Fe2Ti2O7 [P-1], temperature: 300 / r²SCAN+U (remark: without scattering by spins) / lattice thermal conductivity in its best direction at 300 K by the Boltzmann equation in r2SCAN+U 7.18 W/(m K) / mean lattice thermal conductivity with one isotope of each element at 300 K by the Boltzmann equation in r2SCAN+U 6.19 W/(m K) / lattice thermal conductivity along a at 300 K by the Boltzmann equation in r2SCAN+U 5.97 W/(m K) / lattice thermal conductivity along b at 300 K by the Boltzmann equation in r2SCAN+U 5.94 W/(m K) / lattice thermal conductivity along c at 300 K by the Boltzmann equation in r2SCAN+U 6.28 W/(m K)
gadolinium copper oxide (Gd3CuO6) [No. 2], temperature: 300 / r²SCAN+U (remark: without scattering by spins) / lattice thermal conductivity in its best direction at 300 K by the Boltzmann equation in r2SCAN+U 4.02 W/(m K) / mean lattice thermal conductivity with one isotope of each element at 300 K by the Boltzmann equation in r2SCAN+U 3.65 W/(m K) / lattice thermal conductivity along a at 300 K by the Boltzmann equation in r2SCAN+U 3.95 W/(m K) / lattice thermal conductivity along b at 300 K by the Boltzmann equation in r2SCAN+U 3.92 W/(m K) / lattice thermal conductivity along c at 300 K by the Boltzmann equation in r2SCAN+U 3.12 W/(m K)
CaLa4Mo2O12 [C2/m], temperature: 300 / r²SCAN+U / lattice thermal conductivity in its best direction at 300 K by the Boltzmann equation in r2SCAN+U 6.32 W/(m K) / mean lattice thermal conductivity with one isotope of each element at 300 K by the Boltzmann equation in r2SCAN+U 5.15 W/(m K) / share of the heat-carrying phonons' scattering that is by four-phonon collisions at 300 K by the Boltzmann equation in r2SCAN+U 3.9 % / free path beyond which half of the heat is carried at 300 K by the Boltzmann equation in r2SCAN+U 45.0 nm / lattice thermal conductivity along a at 300 K by the Boltzmann equation in r2SCAN+U 4.61 W/(m K) / lattice thermal conductivity along b at 300 K by the Boltzmann equation in r2SCAN+U 6.32 W/(m K)
lanthanum molybdenum oxide (LaMoO3) [No. 62], temperature: 300, grain: 50 / r²SCAN+U (remark: without scattering by spins) / lattice thermal conductivity in its best direction at 300 K by the Boltzmann equation in r2SCAN+U 5.42 W/(m K) / mean lattice thermal conductivity with one isotope of each element at 300 K by the Boltzmann equation in r2SCAN+U 5.29 W/(m K) / lattice thermal conductivity along a at 300 K by the Boltzmann equation in r2SCAN+U 5.29 W/(m K) / lattice thermal conductivity along b at 300 K by the Boltzmann equation in r2SCAN+U 4.99 W/(m K) / lattice thermal conductivity along c at 300 K by the Boltzmann equation in r2SCAN+U 5.42 W/(m K)
Cu2NiTeO6 [No. 73], temperature: 300 / r²SCAN+U (remark: without scattering by spins) / lattice thermal conductivity in its best direction at 300 K by the Boltzmann equation in r2SCAN+U 1.74 W/(m K) / mean lattice thermal conductivity with one isotope of each element at 300 K by the Boltzmann equation in r2SCAN+U 1.66 W/(m K) / lattice thermal conductivity along a at 300 K by the Boltzmann equation in r2SCAN+U 1.61 W/(m K) / lattice thermal conductivity along b at 300 K by the Boltzmann equation in r2SCAN+U 1.74 W/(m K) / lattice thermal conductivity along c at 300 K by the Boltzmann equation in r2SCAN+U 1.63 W/(m K)
sodium gallium tungsten oxide (NaGaW2O8) [No. 15], temperature: 300 / r²SCAN+U / lattice thermal conductivity in its best direction at 300 K by the Boltzmann equation in r2SCAN+U 7.38 W/(m K) / mean lattice thermal conductivity with one isotope of each element at 300 K by the Boltzmann equation in r2SCAN+U 4.53 W/(m K) / share of the heat-carrying phonons' scattering that is by four-phonon collisions at 300 K by the Boltzmann equation in r2SCAN+U 4.5 % / free path beyond which half of the heat is carried at 300 K by the Boltzmann equation in r2SCAN+U 28.4 nm / lattice thermal conductivity along a at 300 K by the Boltzmann equation in r2SCAN+U 3.69 W/(m K) / lattice thermal conductivity along b at 300 K by the Boltzmann equation in r2SCAN+U 2.50 W/(m K)
Ca2Ti3O8 [C2/m] / r²SCAN+U+rVV10 / lattice thermal conductivity in its best direction at 300 K by the Boltzmann equation in r2SCAN+U 6.08 W/(m K) / rise in the lattice thermal conductivity in r2SCAN+U with dispersion forces at 300 K with one isotope of each element 0.32 %
zinc aluminum chromium oxide (ZnAlCrO4) [No. 91], temperature: 300 / r²SCAN+U (remark: without scattering by spins) / lattice thermal conductivity in its best direction at 300 K by the Boltzmann equation in r2SCAN+U 30.79 W/(m K) / mean lattice thermal conductivity with one isotope of each element at 300 K by the Boltzmann equation in r2SCAN+U 31.66 W/(m K) / lattice thermal conductivity along a at 300 K by the Boltzmann equation in r2SCAN+U 30.79 W/(m K) / lattice thermal conductivity along b at 300 K by the Boltzmann equation in r2SCAN+U 30.79 W/(m K) / lattice thermal conductivity along c at 300 K by the Boltzmann equation in r2SCAN+U 30.55 W/(m K)
magnesium iron gallium oxide (MgFeGaO4) [No. 91], temperature: 300 / r²SCAN+U (remark: without scattering by spins) / lattice thermal conductivity in its best direction at 300 K by the Boltzmann equation in r2SCAN+U 28.57 W/(m K) / mean lattice thermal conductivity with one isotope of each element at 300 K by the Boltzmann equation in r2SCAN+U 28.36 W/(m K) / lattice thermal conductivity along a at 300 K by the Boltzmann equation in r2SCAN+U 27.84 W/(m K) / lattice thermal conductivity along b at 300 K by the Boltzmann equation in r2SCAN+U 27.84 W/(m K) / lattice thermal conductivity along c at 300 K by the Boltzmann equation in r2SCAN+U 28.57 W/(m K)
titanium vanadium oxide (Ti2V2O7) [No. 2], temperature: 300 / r²SCAN+U (remark: without scattering by spins) / lattice thermal conductivity in its best direction at 300 K by the Boltzmann equation in r2SCAN+U 11.41 W/(m K) / mean lattice thermal conductivity with one isotope of each element at 300 K by the Boltzmann equation in r2SCAN+U 10.26 W/(m K) / lattice thermal conductivity along a at 300 K by the Boltzmann equation in r2SCAN+U 9.90 W/(m K) / lattice thermal conductivity along b at 300 K by the Boltzmann equation in r2SCAN+U 11.02 W/(m K) / lattice thermal conductivity along c at 300 K by the Boltzmann equation in r2SCAN+U 9.98 W/(m K)
MgFeBr4 [P-1], temperature: 300 / r²SCAN+U+rVV10 (remark: without scattering by spins) / lattice thermal conductivity in its best direction at 300 K by the Boltzmann equation in r2SCAN+U 3.92 W/(m K) / mean lattice thermal conductivity with one isotope of each element at 300 K by the Boltzmann equation in r2SCAN+U 2.69 W/(m K) / lattice thermal conductivity along a at 300 K by the Boltzmann equation in r2SCAN+U 3.81 W/(m K) / lattice thermal conductivity along b at 300 K by the Boltzmann equation in r2SCAN+U 0.67 W/(m K) / lattice thermal conductivity along c at 300 K by the Boltzmann equation in r2SCAN+U 3.54 W/(m K)
NiTiTeO6 [No. 102], temperature: 300 / r²SCAN+U (remark: without scattering by spins) / lattice thermal conductivity in its best direction at 300 K by the Boltzmann equation in r2SCAN+U 16.05 W/(m K) / mean lattice thermal conductivity with one isotope of each element at 300 K by the Boltzmann equation in r2SCAN+U 16.19 W/(m K) / lattice thermal conductivity along a at 300 K by the Boltzmann equation in r2SCAN+U 16.05 W/(m K) / lattice thermal conductivity along b at 300 K by the Boltzmann equation in r2SCAN+U 16.05 W/(m K) / lattice thermal conductivity along c at 300 K by the Boltzmann equation in r2SCAN+U 15.57 W/(m K)